Computed values

Compound  Space group  Method  Volume per atom [Å3/atom]
Cu2S4Zn3  P21, #4  r²SCAN+rVV10  18